DFT results

We ran SCAN+rVV10 on CsKNa10As4 (C2/m) (remark: doubtful: it includes the strain energy of another functional's geometry) and found that its E_form is -0.46 eV atom⁻¹.
We ran SevenNet-l3i5 (machine-learned potential) on BaMgAg (P4/nmm) and found that its E_form is -0.23 eV atom⁻¹.
We ran MS1 on TiCu2Ge (P4/mmm) (remark: doubtful: it includes the strain energy of another functional's geometry) and found that its E_form is -0.30 eV atom⁻¹.
When Mg6InGa5 (C2/m) is calculated with r²SCAN, the E_form is -0.12 eV atom⁻¹.
We ran r²SCAN on Ca3Ag2Zn7 (R-3m) and found that its E_form is -0.26 eV atom⁻¹.
When Sc8Ag3AuHg2Al2 (Cm) is calculated with r²SCAN, the E_form is -0.48 eV atom⁻¹.
When Cu2ZrTe3 (C2/m) is calculated with r²SCAN, the E_form is -0.61 eV atom⁻¹.
When CaMgCu4Si2Se6Te2 (Cm) is calculated with PBEsol+D3(BJ) (remark: doubtful: it includes the strain energy of another functional's geometry), the E_form is -0.43 eV atom⁻¹.
When Ir2Pt (Cmcm) is calculated with r2SCAN+rVV10, the E_form is 0.08 eV atom⁻¹.
We ran HSE06+D3(BJ) on Se3S5 (P1) (remark: doubtful: it includes the strain energy of another functional's geometry) and found that its E_form is 0.03 eV atom⁻¹.
We ran MACE-MPA-0 (machine-learned potential) on Na3Li2SbO5 (Cm) and found that its E_form is -1.76 eV atom⁻¹.
We ran MACE-MPA-0+D3(BJ) (machine-learned potential) on half-Heusler ZrPdGe and found that its E_form is -0.76 eV atom⁻¹.
We ran r2SCAN+SOC on TaMoTe4 (Pmn2_1) (remark: doubtful: it includes the strain energy of another functional's geometry) and found that its E_form is -0.35 eV atom⁻¹.
We ran optB88-vdW on Ca6TaO8 (Fm-3m) (remark: doubtful: it includes the strain energy of another functional's geometry) and found that its E_form is -3.28 eV atom⁻¹.
When GaAl4PAs4 (Imm2) is calculated with r²SCAN, the E_form is -0.61 eV atom⁻¹.
When CdHgZnS3 (C2) is calculated with PET-OMAD-S+D3(BJ) (machine-learned potential), the E_form is -0.52 eV atom⁻¹.
We ran vdW-DF2 on In4GaP4As (I-4m2) (remark: doubtful: it includes the strain energy of another functional's geometry) and found that its E_form is -0.18 eV atom⁻¹.
We ran LDA on ordered Sn0.5Si0.5 (P2_1) (remark: doubtful: it includes the strain energy of another functional's geometry) and found that its E_form is 0.20 eV atom⁻¹.
When BaCaZn (P4/nmm) is calculated with PET-OMAD-S (machine-learned potential), the E_form is -0.11 eV atom⁻¹.
When CuNiSbS3 (P2_12_12_1) is calculated with r²SCAN, the E_form is -0.41 eV atom⁻¹.
When CoAuSn4 (P4/mmm) is calculated with r²SCAN, the E_form is 0.02 eV atom⁻¹.
We ran MACE-MPA-0 (machine-learned potential) on Ga4AlP3As2 (R3m) and found that its E_form is -0.43 eV atom⁻¹.
When Ta2NbV3Ge4 (Amm2) is calculated with r²SCAN, the E_form is -0.31 eV atom⁻¹.
When MoRu3Al2 (Cmmm) is calculated with rev-vdW-DF2 (remark: doubtful: it includes the strain energy of another functional's geometry), the E_form is -0.48 eV atom⁻¹.